Calculated properties

crystal; space group; functional; result
strontium lanthanum selenide SrLa2Se4; #62; r2SCAN + spin-orbit coupling; "valence-band spin splitting Δv 0.00 meV; VB spin-splitting coefficient α 0.00 eV Å; spin-splitting energy ΔE (CB) 0.00 meV; CB spin-splitting coefficient α 0.00 eV Å"
lithium lead plutonium bromide LiPbPuBr6; #163; r2SCAN+U; "abs(m_spin) on Pu (SOC) 4.65 μ_B; net μ_spin (SOC) 4.86 μB per formula unit"
strontium copper fluoride SrCuF6; #166; r2SCAN meta-GGA; "11 component of the elastic stiffness tensor in Voigt notation 92.3 GPa; 12 component of the elastic stiffness tensor in Voigt notation 52.6 GPa; 13 component of the elastic stiffness tensor in Voigt notation 39.9 GPa; 33 component of the elastic stiffness tensor in Voigt notation 165 GPa; 44 component of the elastic stiffness tensor in Voigt notation 13.4 GPa; 14 component of the elastic stiffness tensor in Voigt notation -8.6 GPa"
GaSbS3; #62; r2SCAN+rVV10; "4s orbital population per Ga atom (occupied states) 1.0; normalized first moment of the occupied Ga 4s projected density of states about the VBM -7.35 eV; 4p orbital population per Ga atom (occupied states) 1.7; 5s orbital population per Sb atom (occupied states) 1.9; normalized first moment of the occupied Sb 5s projected density of states about the VBM -7.75 eV; 5p orbital population per Sb atom (occupied states) 2.4"
Ta4Nb4Pt; I4/mmm; r2SCAN meta-GGA; "average Bader volume of Ta 17.3 Å3; average Bader volume of Nb 16.8 Å3; average Bader volume of Pt 22.2 Å3"
calcium manganese germanide CaMn3Ge2; #194; r2SCAN meta-GGA; avg. Im ε_inter for λ from 800 to 2500 nm 18
barium bismuth fluoride BaBiF5; #57; HSE06 hybrid DFT; calculated electronic band gap 6.90 eV
BaPd2Zn2; I4/mmm; r2SCAN meta-GGA; "ħω_p 4.57 eV; r.m.s. Fermi speed 7.25 ×10⁵ m/s; ρλ 18.1 ×10⁻¹⁶ Ω m²; ħω_p,min 3.20 eV; ωp,max 5.12 eV; ρλ product along the best axis 14.8 ×10⁻¹⁶ Ω m²"